[r2SCAN] Ag2Ga2Sn (space group P4/mbm): reflectivity at 450 nm = 83 %, reflectivity at 550 nm = 84 %, reflectivity at 633 nm = 87 %, reflectivity at 650 nm = 87 %
[r2SCAN] PdCuAgAu (space group P4mm): reflectivity at 450 nm = 55 %, reflectivity at 550 nm = 63 %, reflectivity at 633 nm = 68 %, reflectivity at 650 nm = 68 %
[r2SCAN] La2Ni (space group P-62m): reflectivity at 450 nm = 54 %, reflectivity at 550 nm = 59 %, reflectivity at 633 nm = 56 %, reflectivity at 650 nm = 55 %
[r2SCAN] Pt3Cd (space group Cmmm): reflectivity at 450 nm = 59 %, reflectivity at 550 nm = 66 %, reflectivity at 633 nm = 68 %, reflectivity at 650 nm = 69 %
[r2SCAN] La3CoC4 (space group C2/m): reflectivity at 450 nm = 38 %, reflectivity at 550 nm = 45 %, reflectivity at 633 nm = 49 %, reflectivity at 650 nm = 50 %
[r2SCAN] Sr2MgZn4Ge3 (space group P-4m2): reflectivity at 450 nm = 51 %, reflectivity at 550 nm = 51 %, reflectivity at 633 nm = 52 %, reflectivity at 650 nm = 52 %
[r2SCAN] CuAgAuZn3 (space group P21/m): reflectivity at 450 nm = 69 %, reflectivity at 550 nm = 78 %, reflectivity at 633 nm = 81 %, reflectivity at 650 nm = 81 %
[r2SCAN] La3IrIn (space group Cmmm): reflectivity at 450 nm = 48 %, reflectivity at 550 nm = 52 %, reflectivity at 633 nm = 53 %, reflectivity at 650 nm = 53 %